DFT results

* Cr5Mn (Cmmm): revTPSS density of states within about 0.4 eV of the Fermi level 1.050 states/eV per atom
* Zr3SiO (Cmcm), Pb substituting for Zr (site 2 of 2), 16.7% Pb: DFT-r2SCAN density of states within about 0.4 eV of the Fermi level 0.505 states/eV per atom